crystal  symmetry  system  method  result
SnCSi2O8  P3m1  at 3 GPa  DFT (PBEsol)  lattice constant a 5.240 Å; lattice constant c 8.640 Å; density 2.546 g/cm³; mean distance to the nearest neighbour 1.523 Å; shortest distance from O to its first shell of neighbours 1.360 Å; longest distance from O to its first shell of neighbours 1.604 Å
WSeTe  P-6m2  (0001) biaxial strain, ε = +3%  rev-vdW-DF2  lattice constant a 3.519 Å; lattice constant c 26.81 Å; density 9.021 g/cm³; mean distance to the nearest neighbour 2.650 Å; shortest distance from Se to its first shell of neighbours 2.584 Å; longest distance from Se to its first shell of neighbours 2.593 Å